First-principles data

## gaseous ReS2⁺, triplet, cation of: rhenium disulfide
ωB97X-D3(BJ) results
remark: a ground state's spin is unsure
Hirshfeld charge on the Re atom: 0.71 e
Hirshfeld charge on each S atom: 0.14 e
Hirshfeld spin population on the Re atom: 1.85
Hirshfeld spin population on each S atom: 0.08

## thermal ALD of Mo on Mo(321) from Mo(CO)6, then O2, doses: 10 Pa for 2 s then 100 Pa for 10 s, with 5 s purges
a mean-field microkinetic model on rev-vdW-DF2 (worse than guessing on published processes) results
remark: this model missed its lab check; every site acts as a step edge in the model; the model has no sink for the precursor's carbon, so any that stays limits growth; saturation is unsure, as dense layers rebuild the surface; unlimited, CVD-like growth from an endless supply of gas, with solid C favoured
net Mo growth per cycle (300 °C): 53000 atoms/nm²
net Mo growth per cycle (400 °C): 15000 atoms/nm²

## BBr3 + HCOOH → BBr2OCHO + HBr (gas-phase protonolysis)
ωB97X-D3(BJ) results
activation entropy at 298 K and 1 bar (from separated reactants, singlet path): -167.1 J/(mol K)
zero-point contribution to the activation enthalpy (from separated reactants, singlet path): -7.7 kJ/mol

## Ta(N(CH3)2)4(NH) adsorbed on N-terminated ε-TaN(10-11)
rev-vdW-DF2 results
remark: some starts fell apart, so it may be short-lived
shortest bond from adsorbate Ta to surface N: 2.07 Å
shortest bond from adsorbate Ta to surface Ta: 2.93 Å
shortest bond from adsorbate N to surface Ta: 2.15 Å
longest Ta-N bond length within the adsorbate: 2.24 Å
longest C-N bond length within the adsorbate: 1.48 Å

## am-In2O3, In atom (bonded to 5 O; 2.88 Å from the defect) at interstitial H (charge -1; as a hydroxyl; nearest metals In at 2.6 Å, In at 2.6 Å, In at 2.8 Å, In at 2.9 Å and In at 3.0 Å)
LAK on r2SCAN geometries results
remark: such values missed their lab check, which had only other elements; a learned potential made the glass; it may ionize in a larger cell; metals trap two of the electrons, and in HSE06 such forms are almost never as stable as charge +1; includes a lasting rearrangement of the glass
quadrupole coupling C_Q of ¹¹⁵In: -341 MHz

## 3C-SiC [F-43m], O on C's site next to a vacancy of Si, 3C polytype, charge +1, spin 3/2, about C3v symmetry, nucleus: C with 4 Si at 1.88 to 1.89 Å, 2.91 Å from the atom with the most spin, mean of 3 alike
r2SCAN on HSE06 geometries results
remark: a state with opposed spins is lower; not HSE06's ground state
net spin on the atom (in its Voronoi cell): 0.047 electrons

## a-GaZnO (Ga:Zn = 1:5), Zn atom (neighbours O at 1.89, 1.95 and 1.99 Å; H at 1.66 Å; nearest metal Zn at 3.10 Å; 1.66 Å from the defect) at an O vacancy holding two H (charge 0; as two H on metals; the missing O was bonded to 4 Zn; nearest metals Zn at 1.7 Å, Zn at 1.8 Å, Zn at 2.8 Å, Zn at 2.9 Å and Zn at 3.7 Å)
r2SCAN ΔSCF results
remark: not checked against measurements; a learned potential made the glass
core-level Zn 2p binding-energy shift (relative to its element's mean in the defect-free film): -0.09 eV

## neutral hydrolysis of the Si-O bond in the silicon oxynitride cluster model Si(NH2)2(OH)-OSiH3 in water, associative reaction in pure water with 3 more waters included explicitly, alternative to the lowest route found
DLPNO-CCSD(T)/CBS//B3LYP-D4 plus ωB97M-V/SMD solvation results
remark: this method missed its lab check
Gibbs energy barrier at 25 °C (largest rise from the reactants or any minimum reached first): 77.6 kJ/mol

## amorphous SiO2 bearing 4.1 fluorine atoms per square nanometer, reaction HfCp(NMe2)3 → Hf(C5H5)(NMe2)2* + NMe2* (opening one of the surface's Si-O bonds; HfCp(NMe2)3 = (cyclopentadienyl)tris(dimethylamido)hafnium), simulation cell cross-section 1.45 nm²
ωB97M-V//r2SCAN+rVV10 results
remark: not checked against measurements; one patch of a glass that a learned potential made; the slab has a lower form
reaction energy (from the separated reactants to the adsorbed products): -1.70 eV

## a-Al2O3 with a surface OH coverage of 7.2 per nm², reaction O-H* + MoO2Br2 → O-MoO2Br* + HBr at a full inhibitor layer of aniline (bound by aniline + OH* → C6H6N* + H2O; 4.5 per nm²), less one molecule per cell,, A = 1.11 nm², P = 10 Pa
transition-state theory on rev-vdW-DF2//r2SCAN+rVV10 results
remark: not checked against measurements; from a constrained structure, not a true saddle; one patch of a glass that a learned potential made; the products lie above the transition state; the slab has a lower form; with estimated vibrations
log10 of the rate constant of the reaction from the adsorbed state in s⁻¹ (400 °C): 4.7

## the aqueous half-reaction [IrCl6]²⁻ + e⁻ ⇌ [IrCl6]³⁻
PBE0-D3(BJ)/SMD//B3LYP-D4 with 12 explicit outer waters results
remark: the method's mean absolute error on like measurements is 0.19 V
standard reduction potential vs SHE: 1.01 V

## SiF4 adsorbed on Cl-terminated Si(100)-(2×1) with one Cl per dimer atom, coverage 0.85 × 10¹⁴ cm⁻², molecular state
ωB97M-V//r2SCAN+rVV10 results
remark: not checked against measurements
adsorption energy (negative if bound): -0.17 eV